* Na + Re system (two neutral atoms in free space), sign convention: + for a positive Re end, state: lowest found: scalar-relativistic r2SCAN dipole moment (2 Å apart) -3.77 D, dipole moment (2.2 Å apart) -4.01 D, dipole moment (2.4 Å apart) -4.32 D, dipole moment (2.6 Å apart) -4.67 D
* gaseous Sn(Me)Cl3, from the crystal with space group Pna21: rev-vdW-DF2 dipole moment 3.44 D, lowest harmonic wavenumber 64 cm-1, mean Sn-Cl bond length 2.336 Å, mean Sn-C bond length 2.139 Å
* gaseous [Au(Me-amd)]2, Me-amd: N,N'-dimethylacetamidinato: PBE0-D3(BJ) dipole moment 0.00 D, HOMO energy -5.10 eV, calculated HOMO-LUMO gap 4.77 eV, zero-point energy 700.1 kJ/mol, standard entropy at 298 K 593 J/(mol K), harmonic wavenumber of the strongest infrared band 1617 cm-1
* gaseous MoO2(OSiH2OSiH2OSiH2Br)Br: ωB97X-D3(BJ) dipole moment 2.15 D
* gaseous Ge(NMe2)3: PBE0-D3(BJ) dipole moment 0.06 D, HOMO energy -4.84 eV, calculated HOMO-LUMO gap 2.62 eV, zero-point energy 644.9 kJ/mol, standard entropy at 298 K 507 J/(mol K), harmonic wavenumber of the strongest infrared band 2970 cm-1
* In + Hf system (two neutral atoms in free space), sign convention: + for a positive Hf end, state: lowest found: scalar-relativistic r2SCAN dipole moment (2.6 Å apart) 0.92 D
* gaseous Ru(nacnac)3, nacnac: N,N'-dimethyl-2,4-pentanediiminato: PBE0-D3(BJ) dipole moment 0.79 D, HOMO energy -4.34 eV, calculated HOMO-LUMO gap 2.79 eV, zero-point energy 1540.3 kJ/mol, standard entropy at 298 K 814 J/(mol K), harmonic wavenumber of the strongest infrared band 1558 cm-1
* gaseous SeH(NCO), name: hydrido(isocyanato)selenium: ωB97M-V without VV10//ωB97X-D3(BJ) dipole moment 2.43 D
* gaseous Al(CH3N(CH3)NH)F2: ωB97X-D3(BJ) dipole moment 4.85 D
* gaseous SiH2ClNHC(CH3)3: ωB97X-D3(BJ) dipole moment 2.38 D
* gaseous GaF2I: ωB97X-D3(BJ) dipole moment 2.10 D
* gaseous SiH2(CH2CH3)(N(CH3)2): ωB97X-D3(BJ) dipole moment 0.84 D
* Al + Hf system (two neutral atoms in free space), sign convention: + for a positive Hf end, state: lowest found: scalar-relativistic r2SCAN dipole moment (0.25 Å apart) 2.27 D, dipole moment (0.3 Å apart) -1.37 D, dipole moment (0.35 Å apart) 1.51 D, dipole moment (0.4 Å apart) 1.18 D, dipole moment (0.45 Å apart) 0.38 D, dipole moment (0.5 Å apart) -0.43 D
* gaseous SiH3(tBu): PBE0-D3(BJ) dipole moment 0.83 D, HOMO energy -7.88 eV, calculated HOMO-LUMO gap 7.65 eV, zero-point energy 382.7 kJ/mol, standard entropy at 298 K 341 J/(mol K), harmonic wavenumber of the strongest infrared band 2204 cm-1
* gaseous In(acnac), acnac: 4-methylamino-3-penten-2-onato: PBE0-D3(BJ) dipole moment 2.89 D, HOMO energy -6.06 eV, calculated HOMO-LUMO gap 5.05 eV, zero-point energy 400.2 kJ/mol, standard entropy at 298 K 434 J/(mol K), harmonic wavenumber of the strongest infrared band 1576 cm-1
* gaseous C8H20Sb2 (SMILES C[CH2][Sb]([CH2]C)[Sb]([CH2]C)[CH2]C), from the crystal with space group P-1, 2 formula units per primitive cell: rev-vdW-DF2 (remark: the crystal's bond lengths may be wrong, to judge by measurements) dipole moment 0.55 D, lowest harmonic wavenumber 31 cm-1, mean Sb-Sb bond length 2.871 Å, mean Sb-C bond length 2.212 Å
* Y + Cd system (two neutral atoms in free space), sign convention: + for a positive Cd end, state: lowest found: scalar-relativistic r2SCAN dipole moment (2.2 Å apart) -2.05 D, dipole moment (2.4 Å apart) -1.90 D, dipole moment (2.6 Å apart) -1.85 D, dipole moment (2.8 Å apart) -0.17 D, dipole moment (3 Å apart) -0.21 D
* an isolated pair of neutral Mg and Rb atoms, lowest electronic state found, positive if the Rb end is positive: scalar-relativistic r2SCAN dipole moment (0.2 Å apart) -0.03 D, dipole moment (0.25 Å apart) 2.26 D, dipole moment (0.3 Å apart) 2.66 D, dipole moment (0.35 Å apart) 3.05 D, dipole moment (0.4 Å apart) 3.36 D, dipole moment (0.45 Å apart) 3.41 D
* gaseous NbMe3, name: trimethylniobium: ωB97M-V without VV10//ωB97X-D3(BJ) dipole moment 0.39 D
* gaseous TaF3(NH2), name: amidotrifluorotantalum: ωB97M-V without VV10//ωB97X-D3(BJ) dipole moment 2.84 D
* gaseous HfHCl, name: chlorohydridohafnium: ωB97M-V without VV10//ωB97X-D3(BJ) (remark: spin-contaminated) dipole moment 1.53 D
* Cu + Br system (two neutral atoms in free space), sign convention: + for a positive Br end, state: lowest found: scalar-relativistic r2SCAN dipole moment (0.6 Å apart) 0.89 D, dipole moment (0.7 Å apart) 0.77 D, dipole moment (0.8 Å apart) 1.66 D, dipole moment (0.9 Å apart) 0.55 D, dipole moment (1 Å apart) -0.44 D, dipole moment (1.1 Å apart) -1.24 D
* gaseous RhH2Cl(CO)3: ωB97X-D3(BJ) dipole moment 4.45 D
* gaseous Ni(NH2NH)Cp: ωB97X-D3(BJ) dipole moment 3.59 D